Simulation summary

[DFT-HSE06] rhombohedral W4Cr9 (No. 166), -2.4% biaxial strain in the (0001) plane, other dimensions held: calculated band gap = 0.00 eV
[evGW0@PBEsol] AlCl3 (P21/c), at 8 GPa: calculated band gap = 6.52 eV
[DFT-PBEsol] tetragonal Cs2SnCl2At2 (No. 139): calculated band gap = 1.31 eV
[DFT-HSE06] monoclinic Cs4ZnCdSb2H2 (No. 6), +1% uniaxial strain along [001]: calculated band gap = 1.87 eV
[DFT-HSE06] monoclinic PtTa2Te5Se (No. 8): calculated band gap = 0.00 eV
[DFT-PBEsol] monoclinic Ba2SnIn (No. 8), -4.5% uniaxial strain along [100] (remark: doubtful: it relaxed to a cell whose proportions differ from the given one's by over 8%): calculated band gap = 0.00 eV
[HSE06+D3] monoclinic C2H8FN4O4P (No. 9), -1.6% uniaxial strain along [001]: calculated band gap = 6.67 eV
[DFT-HSE06] cubic Cs3TbF6 (No. 225): calculated band gap = 4.68 eV
[HSE12] monoclinic K2NaYb3S6 (No. 12) (remark: doubtful: a missing or small moment may come from starting with too little spin, or none): calculated band gap = 0.00 eV
[DFT-PBEsol] tetragonal Na2LiAsSe4 (No. 82): calculated band gap = 0.83 eV
[DFT-HSE06] tetragonal MgInSnPb (No. 99): calculated band gap = 0.00 eV
[LDA (VWN)] tetragonal CdGeS2 (No. 123): calculated band gap = 0.00 eV